First-principles data

formula & space group & case & functional & remark & result \\
\hline
the first transition state in the aqueous cleavage of the Si-N bond of Si(NH2)3-N(SiH3)2 (a cluster model of silicon nitride) by HF with H3PO4 & - & 3 further explicit waters, etchant at 1 mol/L, its parts already together, associative path; at this point: Si-F forms & B3LYP-D4/C-PCM & - & Si–N distance to the leaving group 1.726 angstrom; absolute value of the imaginary frequency 115 cm-1; Si···F distance for the bond being formed 2.141 angstrom; forming bond–leaving group bond angle 83 degrees \\
fluorine–rhenium neutral-atom pair in isolation & - & lowest electronic state found, spin-unrestricted & scalar-relativistic MP2 & unlike r2SCAN's & net number of unpaired electrons at 1.4 Å 0.00 \\
GaN (wurtzite), Sc content 33.3% of cation sites & - & (0001) film at +3% biaxial strain, one quasi-random Ga32Sc16N48 cell, uniform polarization reversal through the layered hexagonal structure & r2SCAN+rVV10 & not checked against measurements & switching barrier E$_{b}$ 174.6 meV per formula unit; E$_{reversed}$ − E$_{initial}$ (dopants fixed in place) 0.8 meV per formula unit \\
iridium (Ir) & #225 & interstitial phosphorus diffusion & RPBE on rescaled r2SCAN geometries & not checked against measurements; the small cell strains the interstitial, raising its energy; the small cell strains the saddle, raising its energy & 3D migration energy barrier E$_{m}$ without zero-point correction 2.14 eV; E$_{m}$ for 3D diffusion (incl. r2SCAN ZPE) 2.12 eV \\
monoclinic hafnia & - & bromine on the oxygen site (BrO), on the O site with 3 Hf neighbours at a mean 2.08 Å, net spin 1 μB at charge +4 and 0 μB at charge +3 & HSE & it has rearranged away from the named sites; one charge is never the lowest (negative U); the host itself traps this carrier about as well & transition level (4+/3+) above E$_{v}$ 0.08 eV; transition level (4+/3+) below E$_{c}$ 5.63 eV \\
ML SnTe (structure type: SnS) & - & at +4% strain along the zigzag axis with the other axis held, uniform polarization reversal at fixed lattice, s is the path length over all atoms & r2SCAN+rVV10 & not checked against measurements & total energy at path coordinate s = 0.07 Å referenced to the starting point 0.6 meV per 4-atom cell; total energy at path coordinate s = 0.13 Å referenced to the starting point 1.3 meV per 4-atom cell; total energy at path coordinate s = 0.23 Å referenced to the starting point -2.1 meV per 4-atom cell; total energy at path coordinate s = 0.33 Å referenced to the starting point -10.3 meV per 4-atom cell; total energy at path coordinate s = 0.43 Å referenced to the starting point -15.7 meV per 4-atom cell \\
Al$_{2}$O$_{3}$(0001) (α phase, clean surface) & - & surface Al atom (bonded to 3 O, and to Cl of the adsorbate; 0.5 Å above the adsorbate-free surface's top heavy atom) beside reacted GeCl4 (split into Cl3Ge (on Al and O) and Cl (on Al)), coverage 0.73 per nm² & r2SCAN ΔSCF on r2SCAN+rVV10 geometries & its lab check passed, but had no case like this; other products may be lower & ΔBE(Al 2p3/2) vs. the substrate peak -0.85 eV; initial-state Al 2p3/2 chemical shift referenced to the substrate signal -1.15 eV; final-state term of ΔE$_{B}$(Al 2p3/2) relative to the substrate peak 0.30 eV \\
gas-phase reaction HfCpCl3 + cyclo[OSiH2OSiH2] → Hf(OSiH2OSiH2Cl)CpCl2 & - & second reactant: a molecular model of a siloxane ring of two Si; surface modeled: silica & transition-state theory with Eckart tunneling on r2SCAN-D4//ωB97X-D3(BJ) & not checked against measurements; overstated, as the saddle lies below the reactants & log10 of the bimolecular rate constant in cm³/(molecule·s) at 100 °C (high-pressure limit) -11.3; log10 of the bimolecular rate constant in cm³/(molecule·s) at 200 °C (high-pressure limit) -12.2; log10 of the bimolecular rate constant in cm³/(molecule·s) at 300 °C (high-pressure limit) -12.8; log10 of the bimolecular rate constant in cm³/(molecule·s) at 400 °C (high-pressure limit) -13.1 \\
InGaZnO$_{4}$ (amorphous, quench rate = 3 K/ps) & - & Zn atom (with a share of the trapped electrons; neighbours O at 1.98, 1.99 and 2.05 Å; nearest metal Ga at 2.51 Å; 1.45 Å from the defect) at an O vacancy (charge 0; the missing O was bonded to 2 Ga and 1 Zn; nearest metals Ga at 1.4 Å, Zn at 1.4 Å, Ga at 2.1 Å, Zn at 3.5 Å and Zn at 3.6 Å) & r2SCAN ΔSCF & not checked against measurements; a learned potential made the glass & Zn 2p core-level binding energy shift relative to the Zn average in the defect-free film -0.43 eV \\
a free-standing (001) film of 8 cation layers cut from rutile (P42/mnm) SnO2 & - & bare & r2SCAN+rVV10 & not checked against measurements; the k-mesh can miss a band edge & E$_{vac}$ − E$_{CBM}$(bulk) averaged over both faces 4.91 eV \\
fluorinated (10$\bar{1}$0) facet of wurtzite-phase ZnO carrying 11.9 F per square nanometre & - & reaction Zn(acnac)* + F* → Zn vacancy + ZnF(acnac)(g) (acnac = 4-iminopent-2-en-2-olate) at a top Zn atom (originally bonded to 4 F and 1 O), 1.34 nm² cell & r2SCAN+rVV10 & not checked against measurements; the surface is metastable, as it has a lower form & desorption energy of the volatile etch product 2.79 eV \\
one Rh atom on free-standing graphene with a divacancy whose 4 rim atoms each carry one H & - & - & rev-vdW-DF2 on r2SCAN+rVV10 geometries & the same calculation in r2SCAN+rVV10 missed its lab check & maximum binding energy over all sites, relative to the free atom (positive = bound) 3.35 eV; energy of the transition state for crossing the sheet, with the free atom as zero -2.40 eV; energy at the most stable site relative to an adatom on the pristine sheet -1.58 eV; energy difference between the penetration transition state and an adatom on the pristine sheet, positive if the transition state is higher -0.63 eV \\
gas-phase dissociation AlH2(NMe3)⁻ → AlH(NMe3)⁻ (as loosely held pieces) + H & - & - & ωB97M-V//ωB97X-D3(BJ) & not checked against measurements & energy of dissociation at 0 K 3.23 eV \\
gas-phase reaction Al(OMe)3 + H2O → Al(OH)(OMe)2 + MeOH & - & - & transition-state theory on ωB97M-V//PBE0-D3(BJ) & not checked against measurements; the saddle lies below the separated products; the reactants first form a complex; the barrier from the reactants' complex may be much higher; at the collision or kT/h limit & log10 of the pseudo-first-order rate coefficient (s⁻¹) at 400 °C under 100 Pa of the co-reactant 6.9 \\
diamond cubic Si & Fd-3m & C on Si's site next to S on Si's site, charge +1, spin 1/2, about C3v symmetry, nucleus: Si with 4 Si at 2.35 to 2.37 Å, 3.37 Å from the atom with the most spin, mean of 3 alike & r2SCAN on HSE06 geometries & sensitive to the k-mesh & spin density integrated over the atom's Voronoi cell 0.044 electrons \\
dissociative electron attachment to gas-phase TaCl$_{3}$Br yielding TaCl$_{2}$Br⁻ + Cl & - & - & PBE0-D3(BJ)//ωB97X-D3(BJ) & not checked against measurements & thermochemical onset at 0 K 2.92 eV \\
gas-phase dissociation GeH2(OH2)⁻ (in loosely held pieces) → GeH(OH2)⁻ (as loosely held pieces) + H & - & - & ωB97M-V//ωB97X-D3(BJ) & not checked against measurements & energy of dissociation at 0 K 2.89 eV \\
ruthenium aluminide (RuAl) & #221 & ledge along [010] on the (100) surface terminated by the Al layer, unreconstructed, one layer high, from the vicinal (201) surface with terraces 6.0 Å wide, second lowest-energy edge termination in PBEsol at midway chemical potentials, whose least coordinated atom is Al with 8 neighbours, with 0.5 fewer Al atoms per period than the crystal and its terraces would have & GGA-PBEsol & - & reduction in step energy per period due to relaxation -229 meV; number of missing neighbors within 3.09 Å per step period, in excess of those of the terraces 2; translational period parallel to the ledge 2.98 angstrom; h$_{step}$ 2.98 angstrom \\
rutile TiO$_{2}$ with 1 N_O and 1 H_i per 8-f.u. cell & - & lowest arrangement found, stress-free, space group Cm, the ideal rutile cell's axes a ≤ b, single domain at 0 K and fixed strain & r2SCAN+rVV10 with its own Born charges and ε∞ & this method missed its lab check; a very soft mode makes the permittivity uncertain along one axis; undoped rutile TiO2 comes out much too soft & total (electronic + ionic) dielectric constant along a 138; total (electronic + ionic) dielectric constant along b 173; static relative permittivity along the c axis 279 \\
the Σ5 (310)[001] symmetric tilt grain boundary in rock-salt ZrN & - & - & r²SCAN & - & radius of the largest sphere that contains no nucleus 2.25 angstrom \\
Cu(100) with its terrace covered by 1.0 Br per nm² & - & etch step *CuBr + *Br → CuBr2(g) (the Cu is an adatom, and takes Br from the terrace), 1.01 nm² cell & RPBE//r2SCAN+rVV10 & not checked against measurements; a higher saddle may lie on the way; the open-shell product is less sure & overall energy barrier, desorption included (largest energy rise from any state to any later state) 2.13 eV \\
one added water molecule (whole or as two hydroxyls) in amorphous In-Zn oxide (In:Zn = 5:1) & - & at a site beside a void where it rests at charge 0 as two hydroxyls, with O bonded to In at 2.23 Å, In at 2.32 Å, In at 2.50 Å, and O bonded to In at 2.14 Å, In at 2.31 Å, In at 2.41 Å, Fermi level at the conduction band minimum, against water vapour & HISS & a learned potential made the glass; not checked against measurements, and a related check on crystals missed; without dispersion; one site in one model & E^f (q = 0) -1.13 eV \\
amorphous SiO2 with 4.1 OH per nm² & - & reaction [C2H3O2]* + Ru(acac)3 → acac* + [C2H3O2]Ru(acac)2 (Ru(acac)3 = tris(acetylacetonato)ruthenium) at a full inhibitor layer of acetic acid (bound by AcOH + OH* → C2H3O2* + H2O; 3.4 per nm²), 1.45 nm² cell & optB88-vdW//r2SCAN+rVV10 & not checked against measurements; crowded by its periodic images; from a constrained structure, not a true saddle; one patch of a glass that a learned potential made; the slab has a lower form & E$_{a}$ from the adsorbed state 2.42 eV \\
gas-phase silylation Pt(CH3)3Cp + Si2H6 → Pt(SiH3)(CH3)2Cp + SiH3CH3 & - & - & r2SCAN-D4//ωB97X-D3(BJ) & not checked against measurements & molar reaction enthalpy Δ$_{r}$H at T = 298 K -114.4 kJ mol⁻¹ \\
gas-phase dissociative electron attachment e⁻ + TiCl3(OtBu) → TiCl2(OtBu)⁻ + Cl & - & - & B2GP-PLYP-D3(BJ)//ωB97X-D3(BJ) & not checked against measurements & thermochemical onset at 0 K 3.01 eV \\
tetragonal (P42/nmc) ZrO2 with S on 6.25% of the anion sites & - & stress-free, Zr32O60S4 cell & r²SCAN & not checked against measurements; the tetragonal cell is distorted, and is tetragonal only on average & smallest of the three pseudocubic lattice parameters 5.179 angstrom; intermediate pseudocubic lattice parameter 5.197 angstrom; pseudocubic long-axis length 5.347 angstrom \\
polar orthorhombic (Pca21) Hf$_{0.5}$Zr$_{0.5}$O$_{2}$ with Y on 12.5% of the cation sites and Ta on 12.5% of the cation sites & - & stress-free, one quasi-random Hf12Zr12Y4Ta4O64 cell & GGA-PBEsol & not checked against measurements & cell parameter a 5.253 angstrom; b-axis length 5.052 angstrom; unit-cell parameter c 5.077 angstrom \\
clean Ru(0001) & - & C atom (bonded to 3 H and Pt) of intact adsorbed Pt(MeCp)Me3, coverage 0.99 per nm² & RPBE ΔSCF on r2SCAN+rVV10 geometries & not checked against measurements; partly dissociated, with a bond stretched by over 18%; at best metastable, as a reacted form is lower; a charge-transfer final state, so the main line may lie higher & C 1s binding energy shift relative to C bonded to 3 H and Pt in gas-phase MeCpPtMe3, with the work function of the adsorbate-free surface added -0.60 eV \\
gas-phase reaction Al(CH3CH(CH2)CH3)2I → Al(CH3CH(CH2)CH3)(CH3)I + CH3CHCH2 & - & - & CCSD(T)//PBE0-D3(BJ) & the same calculation in ωB97M-V missed its lab check on main-group barriers & ΔH‡_298 (single step) 152.2 kJ mol⁻¹ \\
gas-phase reaction SiH3OCH(CH2N(CH3)2)(CH3) → Hdmap + SiH2 & - & Hdmap: 1-dimethylamino-2-propanol & PBE0-D3(BJ) & not checked against measurements & enthalpy change for the reaction at 298 K 318.2 kJ mol⁻¹; reaction entropy at 298 K and 1 bar 169 J/(mol K) \\
B–B pair (neutral atoms, isolated) & - & lowest electronic state found, classical scattering by the repulsive part of the potential, B striking B at rest, by laboratory energy & scalar-relativistic r2SCAN & not checked against measurements & nuclear stopping cross section at 200 eV 96.4 eV Å²; nuclear stopping cross section at 600 eV 121 eV Å²; nuclear stopping cross section at 2000 eV 136 eV Å²; nuclear stopping cross section at 6000 eV 115 eV Å² \\
Ga$_{0.75}$Sc$_{0.25}$N (wurtzite), B content 8.33% of cation sites & - & stress-free, one quasi-random Ga32Sc12B4N48 cell, single domain & r2SCAN+rVV10 & not checked against measurements & C$_{11}$ 276 GPa; C$_{12}$ 132 GPa; C$_{13}$ 116 GPa; C$_{33}$ 268 GPa; C$_{44}$ 79 GPa \\